At the GGA-PBEsol level, Eu₂Pt (space group Fm3̄m) shows a formation energy of -0.8 eV/atom.
According to PET-OMat-S (machine-learned potential), W₂Cu₅Pt₇Ni₂ (space group I4̄2m) has a formation energy of -0.1 eV/atom.
At the r²SCAN level, CaPtAl₄Ge₂ (space group R3̄m) shows a formation energy of -0.7 eV/atom.
According to SOGGA11, Sc₂TiO₅ (space group Cmcm) (remark: doubtful: it includes the strain energy of another functional's geometry) has a formation energy of -3.0 eV/atom.